When a selenium dopant on a silicon site in Zn2SiO4 phase II (1 in 6) is calculated with DFT (PBEsol), the substitutional energy is 8.2 eV.

We ran mTASK on the (010) surface plane of LiC2HO2 [P-1] (9.4 Å film) and found that its VBM depth below vacuum is 6.5 eV.

We ran r2SCAN meta-GGA on Pd3Cu4 [R-3] (remark: doubtful: it includes the strain energy of another functional's geometry) and found that its ΔE_f is -0.1 eV atom⁻¹.

We ran AK13 on a sulfur dopant on a selenium site (site 2 of 4) in TlSbSe2 [P1] (1 in 24) and found that its calculated largest E_g near the Fermi energy is 1.405 eV and its calculated E_LUMO − E_HOMO is 1.405 eV. As measured, undoped TlSbSe2 (monoclinic, P21) has a band gap of 0.82 eV (single crystal).

When Hf substituting for Zr in MgZrPtAg [F-43m] (1 in 8) is calculated with r2SCAN meta-GGA, the a-axis length is 6.596 angstrom, the doped-site bond distance d_avg, averaged over the 8 nearest neighbours is 2.829 angstrom and the change in average atomic volume is -0.227 %.

When a gallium dopant on an aluminum site (next to 8 Al and 4 Nb) in Ti2NbAl5 [I4/mmm] (1 in 25) is calculated with DFT (PBEsol), the substitutional energy is 0.0 eV.

When the (110) surface plane of Sr8Ca [I4/mmm] (17.6 Å film) is calculated with r2SCAN meta-GGA, the mean nearest-neighbor separation is 4.180 angstrom, the slab thickness between the outermost nuclei is 14.85 angstrom and the min. internuclear distance is 4.154 angstrom.

We ran DFT (PBEsol) on a neutral sulfur interstitial in In2STe2 [Fdd2] (30-atom cell) and found that its largest atomic shift in the host crystal is 1.009 angstrom.